{"compound": "P4/mmm MnPd(110) on Cmcm ZrTe5(010)", "method": "r²SCAN+rVV10", "work of separation [J/m²]": 1.13, "shortest distance across [Å]": 2.69, "contact potential [eV]": -0.12}